DFT results

Within DFT-r2SCAN, 4H-SiC (P63mc) at a substitutional B doping level of 3.8×10²⁰/cm³ (0.781% of Si lattice sites) (ordered array of neutral impurities on hexagonal (h) sites, 4 nearest-neighbor C, pure host's r2SCAN lattice, local symmetry 3m, spin-orbit coupling neglected) (remark: the same calculation in HSE06 missed its lab check; another form is close in energy, and other methods may prefer it) is found to have an optical (conductivity) effective mass of holes of 1.16 m₀ and a ħω_p of 0.669 eV. Within harmonic transition-state theory on r2SCAN+rVV10//rev-vdW-DF2, the elementary step Sc(CH3CH(CH2)CH3)Br2* + H* → ScBr2* + CH3CH(CH3)CH3* over Al3Sc(111) with mixed Al/Sc termination (remark: the same calculation in rev-vdW-DF2 missed its lab check on barriers; the saddle is only one stage's, and another may be higher; DFT didn't follow the whole path) is found to have a log10 of the forward rate coefficient in s⁻¹ per surface site at 200 °C, for unit coverages of the reactants of 4.8, a log10 of the forward rate coefficient in s⁻¹ per surface site at 300 °C, for unit coverages of the reactants of 6.3, a log10 of the forward rate coefficient in s⁻¹ per surface site at 400 °C, for unit coverages of the reactants of 7.3 and a log10 of the backward rate constant in site⁻¹ s⁻¹ at 300 °C and unit coverages of 7.1.